First-principles data

Crystal & Symmetry & Case & Method & Remark & Largest long-lived d-shell local moment in the paramagnetic state [μB] & Largest unscreened (instantaneous) d-shell local moment [μB] & m*/m$_{band}$ \\
\hline
LiRuAs & P-62m & - & PBEsol+DMFT & - & 0.043 & 1.446 & 1.153 \\
Hf$_{2}$VSi$_{2}$Ge & Cmmm & - & PBEsol+DMFT & - & 0.541 & 1.901 & 1.244 \\
VRu$_{2}$Ga & Fm$\bar{3}$m & - & PBEsol+DMFT & - & 0.066 & 1.702 & 1.196 \\
titanium nitride (TiN) & R3m & - & PBEsol+DMFT & - & 0.041 & 1.444 & 1.152 \\
NbPt$_{2}$ & Cmcm & - & PBEsol+DMFT & - & 0.117 & 1.690 & 1.064 \\
CuC$_{2}$N$_{2}$S$_{2}$ & P$\bar{1}$ & - & PBEsol+DMFT & not the ground state & 0.068 & 0.445 & 1.027 \\
SnPdTe$_{3}$S & Cm & - & PBEsol+DMFT & - & 0.015 & 0.870 & 1.012 \\
Lu2RuAgC & P4/mmm & - & PBEsol+DMFT & - & 0.098 & 1.515 & 1.052 \\
Ta$_{10}$ZrV & C2/m & - & PBEsol+DMFT & - & 0.679 & 1.992 & 1.091 \\
RuCoAl & Cmcm & +1.6% biaxial strain in (001), no Poisson relaxation & PBEsol+DMFT & - & 1.289 & 1.776 & 2.952 \\
B19 VPt & Pmma & -1.6% uniaxial deformation along [010] & PBEsol+DMFT & - & 0.473 & 1.959 & 1.470 \\
MnNi$_{3}$S$_{4}$ & P$\bar{4}$3m & (110) in-plane biaxial strain of -2.25% & PBEsol+DMFT & - & 0.100 & 1.979 & 1.340 \\
HfRh$_{2}$Cu & Fm$\bar{3}$m & - & PBEsol+DMFT & - & 0.068 & 1.169 & 1.078 \\
iron distannide (FeSn$_{2}$) & P4/mmm & - & PBEsol+DMFT & - & 1.335 & 2.083 & 3.398 \\
CoNi2Al & R-3m & on the lattice of CoNi2Cu & PBEsol+DMFT & - & 0.972 & 1.665 & 2.293 \\
NbSb$_{4}$ & C2/c & - & PBEsol+DMFT & - & 0.272 & 1.814 & 1.168 \\